tetragonal Al2 Ge1 Mo3 Si3 (I4mm, no. 107) by r2SCAN+rVV10 → width of the hyperbolic range of photon energy 0.00 eV, chroma C* 4, lightness L* 70, redness a* 2, yellowness b* -3, least plasma energy over polarisations 2.20 eV
orthorhombic B4 Mn2 W1 (Immm, no. 71) by DFT-r2SCAN → width of the hyperbolic range of photon energy 0.00 eV, chroma C* 2, lightness L* 78, redness a* 1, yellowness b* 2, least plasma energy over polarisations 4.20 eV
tetragonal ordered W0.8Mo0.2 (I4/m, no. 87) by DFT-r2SCAN → width of the hyperbolic range of photon energy 0.00 eV, chroma C* 3, lightness L* 79.7, redness a* -2, yellowness b* 3, least plasma energy over polarisations 7.33 eV
1T-titanium(IV) telluride (P-3m1, no. 164) by r2SCAN+D4 → width of the hyperbolic range of photon energy 0.00 eV, chroma C* 4, lightness L* 65, redness a* -1, yellowness b* -4, least plasma energy over polarisations 1.68 eV
kotulskite (PdTe) (P63/mmc) by DFT-r2SCAN → width of the hyperbolic range of photon energy 0.00 eV, chroma C* 13, lightness L* 90, redness a* -6, yellowness b* 11, least plasma energy over polarisations 5.18 eV
monoclinic Co3 Sn4 (C2/m, no. 12) by DFT-r2SCAN → width of the hyperbolic range of photon energy 0.00 eV, chroma C* 1, lightness L* 76, redness a* 1, yellowness b* -1, least plasma energy over polarisations 1.84 eV
Zr5Sn4 (P63/mcm) by DFT-r2SCAN → width of the hyperbolic range of photon energy 0.00 eV, chroma C* 5, lightness L* 74, redness a* 4, yellowness b* 2, least plasma energy over polarisations 2.31 eV
hexagonal Bi3 Cu1 Ti5 (P6_3/mcm, no. 193) by DFT-r2SCAN → width of the hyperbolic range of photon energy 0.00 eV, chroma C* 7, lightness L* 74, redness a* 0.00, yellowness b* 7, least plasma energy over polarisations 2.12 eV
tetragonal In1 Sc1 Zr2 (P4/mmm, no. 123) by DFT-r2SCAN → width of the hyperbolic range of photon energy 0.00 eV, chroma C* 8, lightness L* 80.1, redness a* 5, yellowness b* 6, least plasma energy over polarisations 2.71 eV
hexagonal Ga6 Lu1 Y1 (P6_3/mmc, no. 194) by DFT-r2SCAN → width of the hyperbolic range of photon energy 0.00 eV, chroma C* 2, lightness L* 88.2, redness a* -1, yellowness b* 2, least plasma energy over polarisations 4.85 eV
orthorhombic Bi1 La1 Sb1 (Cmce, no. 64) by r2SCAN+rVV10 → width of the hyperbolic range of photon energy 1.09 eV, chroma C* 3, lightness L* 71, redness a* 3, yellowness b* -2, least plasma energy over polarisations 0.98 eV
orthorhombic In3 Pd5 (Pbam, no. 55) by DFT-r2SCAN → width of the hyperbolic range of photon energy 0.00 eV, chroma C* 6.3, lightness L* 81, redness a* 3, yellowness b* 6, least plasma energy over polarisations 4.06 eV
tetragonal Ag1 Cu1 Ge1 Hg1 Se4 (I-4, no. 82) by r2SCAN+rVV10 → width of the hyperbolic range of photon energy 0.00 eV, chroma C* 5, lightness L* 59, redness a* 4, yellowness b* -1, share of sunlight that a flat surface absorbs 69 %
MnNi6Ge (P4/mmm) by DFT-r2SCAN → width of the hyperbolic range of photon energy 0.00 eV, chroma C* 5, lightness L* 84, redness a* -2, yellowness b* 5, least plasma energy over polarisations 4.62 eV
monoclinic ordered Hf0.5Zr2.5N2 (C2/m, no. 12) by DFT-r2SCAN → width of the hyperbolic range of photon energy 0.00 eV, chroma C* 7, lightness L* 79, redness a* -2, yellowness b* 7, least plasma energy over polarisations 2.45 eV
monoclinic Pd13 Te2 (C2/m, no. 12) by DFT-r2SCAN → width of the hyperbolic range of photon energy 0.00 eV, chroma C* 6.3, lightness L* 83, redness a* 1, yellowness b* 6, least plasma energy over polarisations 3.19 eV
W6Fe7 (R-3m) by DFT-r2SCAN → width of the hyperbolic range of photon energy 0.00 eV, chroma C* 3, lightness L* 82, redness a* 0.00, yellowness b* 3, ratio of the second-greatest to the greatest of the three principal plasma energies 1
tetragonal Ge1 Hf2 (I4/mcm, no. 140) by DFT-r2SCAN → width of the hyperbolic range of photon energy 0.00 eV, chroma C* 1, lightness L* 73, redness a* 1, yellowness b* 1, least plasma energy over polarisations 2.88 eV
CaCr4C4 (I4/m) by DFT-r2SCAN → width of the hyperbolic range of photon energy 0.00 eV, chroma C* 7, lightness L* 73.7, redness a* 1, yellowness b* 6, least plasma energy over polarisations 2.04 eV
tau-MnAl (P4/mmm) by DFT-r2SCAN → width of the hyperbolic range of photon energy 0.00 eV, chroma C* 4, lightness L* 76, redness a* 2, yellowness b* 4, least plasma energy over polarisations 3.27 eV
rhombohedral Nb3 Ta4 (R-3m, no. 166) by r2SCAN+D4 → width of the hyperbolic range of photon energy 0.00 eV, chroma C* 6, lightness L* 72, redness a* 5, yellowness b* -4, least plasma energy over polarisations 8.02 eV
omega-tungsten diboride by DFT-r2SCAN → width of the hyperbolic range of photon energy 0.00 eV, chroma C* 7, lightness L* 75, redness a* 3, yellowness b* 5.8, least plasma energy over polarisations 5.16 eV
hexagonal Nb6 S5 Te3 Tl1 (P-6, no. 174) by r2SCAN+rVV10 → width of the hyperbolic range of photon energy 0.28 eV, chroma C* 4, lightness L* 72, redness a* 2, yellowness b* 3.6, least plasma energy over polarisations 0.62 eV
orthorhombic Tc1 Ti3 (Immm, no. 71) by DFT-r2SCAN → width of the hyperbolic range of photon energy 0.00 eV, chroma C* 2, lightness L* 77.5, redness a* 1, yellowness b* -2, least plasma energy over polarisations 3.56 eV